D019 MoCo₃ (P6₃/mmc, No. 194)
functional: r²SCAN+rVV10
density of states within about 0.4 eV of the Fermi level: 0.696 states/eV per atom
spin polarisation near the Fermi level: 4.05 %
largest spin moment on one atom: 0.810 μB

cubic lithium fluoride (LiF) (Fm3̄m, No. 225), neutral fluorine vacancy, 32-atom supercell
functional: GGA-PBEsol
mean outward shift of the defect site's first shell of neighbours: 0.039 Å
largest shift of a host atom: 0.039 Å

monoclinic SnGeSi₂O₈ (C2, No. 5)
functional: rigid-ion Morse (force field)
shear modulus (Hill average): 22.32 GPa
Young's modulus (Hill average): 26.85 GPa
highest zone-centre vibration of the computed cell: 1068 cm⁻¹

monoclinic scandium indium aluminum nitride (Sc₂InAlN₄) (P2/m, No. 10), neutral indium vacancy, 32-atom supercell
functional: r²SCAN
remark: doubtful: the moment doesn't fit the electron count, so bands are partly filled on this k-mesh
net spin moment of the cell: 1.449 μB
largest spin moment on one atom: 0.150 μB

trigonal Al₂SeS (P3m1, No. 156), two-dimensional crystal, 1-layer slab
functional: LDA
electron affinity: 4.25 eV

spinel ZnAl₂S₄, neutral zinc vacancy, 28-atom supercell
functional: GGA-PBE
mean outward shift of the defect site's first shell of neighbours: 0.029 Å
largest shift of a host atom: 0.033 Å

tetragonal copper iron oxide (CuFe₂O₄) (I4₁/amd, No. 141), substitutional sodium impurity at the copper site, substitution level 1/4
functional: GGA-PBEsol
density of states within about 0.4 eV of the Fermi level: 0.785 states/eV per atom
spin polarisation near the Fermi level: -89.82 %
net spin moment of the cell: 12 μB
largest spin moment on one atom: 1.345 μB

InSbS₂Te, two-dimensional crystal
functional: LDA
remark: doubtful
ionization potential: 6.15 eV

trigonal lithium aluminum sulfide (LiAlS₂) (P3m1, No. 156), neutral sulfur antisite on the lithium site, 36-atom supercell
functional: GGA-PBEsol
remark: doubtful: the moment doesn't fit the electron count, so bands are partly filled on this k-mesh
net spin moment of the cell: 0.750 μB
largest spin moment on one atom: 0.022 μB

fluorite-type CoSi2 (Fm-3m), (110) surface, 7.5 Å film
functional: GGA-PBE
remark: doubtful: it includes the strain energy of another functional's geometry
surface energy: 1.76 J/m²

rhombohedral MoS₂, two-dimensional crystal, 3-layer
functional: GGA-PBEsol
hole mass (harmonic mean over directions): 0.756 m_e

Ga4SbP3 (P-43m)
functional: WC
formation energy: -0.27 eV per atom

trigonal Al₂GaP₂As (P3m1, No. 156), (112̄0) face, thickness t = 7.8 Å
functional: r²SCAN
electron affinity: 4.17 eV

Ti3Pt3Ge2Si (I-4m2), (100) surface, 6.3 Å film
functional: GGA-PBE
work function: 4.30 eV

rhombohedral lead tin selenide (PbSnSe₂) (R3̄m, No. 166), (112̄0) face, thickness t = 4.3 Å
functional: GGA-PBEsol
calculated band gap: 1.20 eV

trigonal Cd₃SeTe₂ (P31m, No. 157)
functional: PET-OMat-S+D3(BJ) (machine-learned potential)
formation energy: -0.41 eV per atom

diamond-cubic Ge, (110) face, d_slab = 10.0 Å, hydrogen termination
functional: GGA-PBE
calculated smallest direct gap: 0.831 eV

rhombohedral Al₅P₃Sb₂ (R3m, No. 160), (112̄0) face, thickness t = 8.2 Å
functional: optB88-vdW
calculated smallest direct gap: 1.262 eV

LuAlO3 (Imma)
functional: GGA-PBEsol
density: 8.359 g/cm³
mean distance to the nearest neighbour: 1.946 Å
lattice constant a: 5.166 Å
lattice constant b: 7.414 Å
lattice constant c: 5.185 Å
mean distance from Lu to its 12 nearest neighbours: 2.620 Å
observed: LuAlO3 (perovskite, Pnma): density 8.34 g/cm³ (single crystal)

lautite (CuAsS)
functional: PBE+D3(BJ)
density of states within about 0.4 eV of the Fermi level: 0.104 states/eV per atom

TiSnS2Se2 (P2/m)
functional: RPBE
density of states at the Fermi level: 0.258 states/eV per atom

monoclinic tungsten molybdenum vanadium sulfide (WMo₂VS₈) (Cm, No. 8)
functional: optB88-vdW
density of states within about 0.4 eV of the Fermi level: 0.244 states/eV per atom

monoclinic Ca₂Ge₂Se₃Te₃ (Cm, No. 8)
functional: GGA-PBEsol
lattice constant a: 16.28 Å
lattice constant b: 4.825 Å
lattice constant c: 7.186 Å
density: 5.068 g/cm³
mean distance to the nearest neighbour: 2.737 Å
β of the conventional cell: 101.1 °

orthorhombic Ti₃MoAl₈ intermetallic (Imm2, No. 44), neutral titanium antisite on the aluminum site (site 1 of 8), 24-atom supercell
functional: r²SCAN
mean outward shift of the defect site's first shell of neighbours: 0.001 Å
largest shift of a host atom: 0.033 Å

chalcopyrite-type ZnSiP₂, (110) face, thickness t = 9.5 Å
functional: GGA-PBEsol
surface energy: 0.96 J/m²

monoclinic Ga₃Al₂As₄P (Cm, No. 8)
functional: GFN1-xTB (tight binding)
volume: 22.8 Å³ per atom

AlBNAs (Cm), neutral H interstitial, under -1.5% of biaxial strain in the (10-10) plane (on the ordered crystal's own axes), 36-atom cell, from the pure elements
functional: GGA-PBE
remark: doubtful: it includes the strain energy of another functional's geometry
formation energy: 0.90 eV

tetragonal tungsten molybdenum oxide (W₃MoO₁₂) (P4, No. 75), substitutional nitrogen impurity at the oxygen site (site 6 of 6), 4.17% N substitution
functional: GGA-PBEsol
lattice constant a: 5.255 Å
lattice constant c: 7.886 Å
mean distance from the doped site to its nearest neighbour: 1.808 Å
change in volume per atom: 0.660 %

rhombohedral HfZr intermetallic (R3̄m, No. 166), (101̄0) face, thickness t = 4.5 Å
functional: GGA-PBE
work function: 3.31 eV

CuPt-ordered InGaSb₂, (112̄0) face, thickness t = 6.6 Å
functional: PBE+D3(BJ)
work function: 4.58 eV

tetragonal Al₂Cd intermetallic (I4/mmm, No. 139), (100) face, thickness t = 9.1 Å
functional: PET-OMAD-S (machine-learned potential)
surface energy: 0.80 J/m²

MoCoSi (Pnma), (100) surface, 6.0 Å film
functional: GGA-PBE
electron affinity: 4.61 eV